DFT results

## α-quartz silicon(IV) oxide, complex formed by a tin atom occupying a silicon lattice site and a fluorine atom occupying an oxygen lattice site, charge 0, spin 1/2, about C1 symmetry, nucleus: O with 1 Si at 1.59 Å and 1 Sn at 1.93 Å, 1.93 Å from the atom with the most spin
hybrid DFT (HSE06) results
isotropic hyperfine interaction with the oxygen-17 nucleus: -81.1 MHz
¹⁷O anisotropic hfi parameter (A∥ − a)/2: -17.8 MHz
¹⁷O nuclear quadrupole coupling e²Qq/h: -5.33 MHz
EFG asymmetry parameter η: 0.44
site spin magnetisation (Voronoi-cell integration): 0.106 electrons
s-projected spin magnetization within the atom's PAW sphere: 0.010 electrons